Calculated properties

A surface Al atom (bonded to F and 3 O; 1.6 Å below the adsorbate-free surface's top heavy atom) beside intact adsorbed NH3 on amorphous Al2O3 with 7.2 F per nm² (coverage 0.90 per nm²) was studied in PBEsol ΔSCF on r²SCAN+rVV10 geometries (remark: its lab check passed, but had no case like this; one small patch, and a learned potential made the glass; the surface is metastable, as it has a lower form; its calibration, in a metal, may not carry over; a bond of the surface opens), where its binding energy E$_{b}$ of the aluminum 2p3/2 level with respect to the vacuum level of the surface without adsorbates (calibrated to one measured line) equals 80.83 eV.